r2SCAN+rVV10 gives one N₂ molecule on suspended single-layer 1H-MoS₂ containing an S divacancy made of one vacancy per face, as close together as possible (in the van der Waals well) (remark: the molecule can also react with the sheet) a r_NN of the molecule of 1.099 Å, a max. atomic displacement (sheet) of 0.00 Å and a total spin moment M_s of 0.00 μB.